DFT results

*CH₃C(CH₂)NH₂ → *CH₃C(CH₂)NH + *H on the Ni/Si-terminated NiSi(111) facet by rev-vdW-DF2 (remark: not checked against measurements) -> reaction energy for separately adsorbed reactants and products -0.34 eV
Al₂Ni₆Y₃ (Im3̄m, No. 229), geometry optimized at the r²SCAN level by HSE06 + Boltzmann transport with a constant mean free path (remark: not checked against measurements) -> transverse ordinary magnetoresistance Δρ/ρ_0 (three-axis mean, B × mean free path = 100 T·nm) 4.4 %, transverse ordinary magnetoresistance Δρ/ρ_0 (three-axis mean, B × mean free path = 1000 T·nm) 74 %, orbital magnetoresistance with field parallel to current (average of three axes, B times mean free path = 100 T nm) 2.7 %, orbital magnetoresistance with field parallel to current (average of three axes, B times mean free path = 1000 T nm) 36 %
Al3Ti (I4/mmm), (102) surface, axes: 3.8 × 3.8 × 8.6 Å by rev-vdW-DF2 (remark: not checked against measurements) -> work function φ 4.2 eV
polar o-phase (Pca21) ZrO₂ (111) film with 5 layers of metal ions and vacuum on both sides, c as the polar axis, negative surface decorated with H⁺ and positive surface with OH⁻, 1 of each per 1×2 cell of area 92 Å² by one-shot HSE06 on r2SCAN+rVV10 orbitals and geometries (remark: not checked against measurements; sensitive to the arrangement of H; the k-mesh can miss a band edge) -> ionisation energy of the positively polarised face 6.70 eV, ionisation potential at the negatively polarised face 7.44 eV, electron affinity (EA) on the face with positive polarisation charge 2.00 eV, EA of the negatively polarized surface 2.74 eV, calculated energy band gap (counting any surface states) 4.7 eV
reaction of HF₂⁻ with Ge(OSiH₃)₃-SiH₃ in water, breaking the Ge–Si bond (cluster model of native-oxide-covered SiGe), 3 additional explicit H₂O, etchant at 1 mol L⁻¹, associative reaction path by ωB97M-V/SMD//B3LYP-D4 (remark: this method missed its lab check) -> electronic energy change on forming the reactant complex from the isolated reactants -32.7 kJ/mol, TS1 electronic energy relative to infinitely separated reactants (Ge-F bond forming, 2 H transfers) -22.7 kJ/mol, electronic energy of the first intermediate (adduct) relative to the separated reactants -53.9 kJ/mol, electronic energy of the second transition state relative to the separated reactants (Ge-F forms and H transfer) -5.9 kJ/mol, ΔE_el(separated reactants → adduct IM2) -16.7 kJ/mol, electronic energy of TS3 (Ge–Si bond cleavage and H transfer) relative to separated reactants 92.5 kJ/mol
gas-phase reaction AlH(CH3)Cl → Al(CH2)Cl + H2 by transition-state theory on ωB97M-V//PBE0-D3(BJ) with Lindemann falloff (remark: this method missed its lab check on main-group rates) -> log10 k(T, p) in s⁻¹ for T = 300 °C, p = 100 Pa, bath gas N₂ -16.3
hydroxylated α-Al₂O₃(0001) slab bearing 15.3 bridging OH per square nanometer of surface, band of the O-H stretch of weakly hydrogen-bonded OH bonded to two Al (3 modes per cell) at the reacting site before the step O-H* + O-HfCl3* → (O)2HfCl2* + HCl (earlier: HfCl4 binds at O-H and loses Cl as HCl), A_cell = 1.4 nm² by GGA-PBEsol (remark: not checked against measurements) -> IR intensity per cell from the dynamic dipole normal to the surface 300 km/mol
β-Si₃N₄(0001) surface terminated with 6.0 OH nm⁻² and 6.0 NH nm⁻², trimethoxy(propyl)silane adsorbed, slab cell with a surface area of 1.50 nm² by rev-vdW-DF2//r2SCAN+rVV10 (remark: not checked against measurements; the slab has a lower form) -> non-dissociative adsorption energy (negative if bound) -0.94 eV
cyclo-C(CH₂CH₃)CH₂CH₂CHCHCH_ads at the Ru(101̄5) surface by detailed balance with unit sticking on RPBE//rev-vdW-DF2 (remark: the same calculation in rev-vdW-DF2 missed its lab check on binding energies) -> log10 of the desorption rate constant in s⁻¹ at 200 °C 3.7, log10 of the desorption rate constant in s⁻¹ at 300 °C 6.3, log10 of the desorption rate constant in s⁻¹ at 400 °C 8.0
P substituting for Cu at the (112)[1-10] symmetric tilt grain boundary in θ-CuAl2, substituting on the most open Cu site, one solute atom per 0.83 nm² by r²SCAN (remark: not checked against measurements) -> E_seg vs. substitutional solute in bulk CuAl₂ (E_seg < 0: segregation favored) -0.09 eV
the reaction Ni(CH2CHCH2)(Cp)* → Ni(cyclo[CCHCHCHCH])(CH2CHCH2)* + H* on Ni-terminated δ-Ni2Si(100) (axes b < a < c) by RPBE//rev-vdW-DF2 (remark: this method puts whole depositions too far uphill) -> reaction energy for separately adsorbed reactants and products 0.12 eV
the reaction Al(CH3)3Br* → Al(CH3)2Br* + CH3* on Al-terminated γ-TiAl(110) by optB88-vdW//rev-vdW-DF2 (remark: this method puts whole depositions too far uphill) -> reaction energy for separately adsorbed reactants and products -0.38 eV
diamond-cubic Ge (Fd-3m), interstitial Fe, charge +1, 3 unpaired electrons by r²SCAN (remark: rough, as its electronic state depends on the k-points; rough, as an atom is too loosely held to be harmonic) -> on-site spring constant k_min of iron in the most compliant direction 2.4 eV/Å², on-site force constant of Fe along the intermediate principal axis 2.6 eV/Å², on-site IFC of Fe (stiffest axis) 5.9 eV/Å²
an SnS-type monolayer of GeSe, at -2% biaxial strain, relaxed from a polar start by GGA-PBEsol (remark: not checked against measurements) -> lattice period along the armchair axis 3.989 Å, lattice constant along the zigzag direction 3.864 Å, thickness between the outermost atomic planes 2.69 Å, polar displacement of the metal atoms along the armchair direction 0.176 Å, in-plane 2D polarization 241 pC/m, mean effective charge of a metal cation over its polar off-centre shift 6.6 e
silicon dioxide (P3₁21, No. 152), α-quartz type, under purely uniaxial tensile stress along [0001] by r²SCAN -> σ_true (tension, ε = 42.5%) 73.6 GPa, σ_true (tension, ε = 45%) 78.4 GPa
amorphous In-Ga-Zn oxide (In:Ga:Zn = 5:1:3), O atom (bonded to 2 In and 2 Zn; 2.49 Å from the defect) at an O vacancy (charge +2; the missing O was bonded to 2 In and 2 Zn; nearest metals In at 2.4 Å, Zn at 2.5 Å, Zn at 2.5 Å, In at 2.7 Å and Zn at 3.0 Å) by HSE06 on r2SCAN geometries (remark: such values missed their lab check; a learned potential made the glass) -> ¹⁷O quadrupolar coupling constant C_Q -2.40 MHz